We ran GGA-PBEsol on the (010) facet of In₄Ba₃Ge₂ in C2/m (film thickness 9.5 Å) and found that its vacuum work function is 3.36 eV.